Q: What does DFT-r2SCAN give for As2 Cd2 Ra1 (space group #139)?
A: The formation energy per atom is -0.71 eV atom⁻¹.

Q: What does a calculation of effective masses (r²SCAN on HSE06's structure, without spin-orbit coupling) give for In1 Mg1 P1 S1 (space group #31)?
A: The ⟨m$_h$*⟩ is 0.34 m0, the electron effective mass for density of states calculations is 0.19 m0, the electron effective mass in the lightest direction is 0.16 m0, the largest principal value of the conduction-band effective mass tensor is 0.23 m0, the splitting between the lowest and next conduction bands at the conduction band minimum is 0.63 eV and the hole DOS mass is 0.82 m0.

Q: What does DFT-r2SCAN give for Er1 O4 P1 (space group #63)?
A: The crystallographic density D$_x$ is 6.18 g cm⁻³ and the signed distance to the hull of all other phases (positive above) is 33 meV atom⁻¹.

Task: estimate the r²SCAN+rVV10 result for Cs2SnSb2 (space group Ibam).
Answer: computed smallest valence-to-conduction band separation at the same k-point 1.05 eV

Q: What does DFT-r2SCAN give for Al3BS6 (space group C2)?
A: The magnetic moment per atom is 0.00 μB/atom.

Task: estimate the DFT-r2SCAN result for Be2 Pt1 Se3 (space group #131).
Answer: computed E$_g$ 1.47 eV

Q: What does r²SCAN+rVV10 give for KScCl4 (space group Cmcm) (remark: without LO-TO splitting)?
A: The top zone-centre optical mode is 349 1/cm.

Q: What does DFT-r2SCAN give for Ca1 O2 (space group #64)?
A: The magnetic moment per atom is 0.00 μB/atom.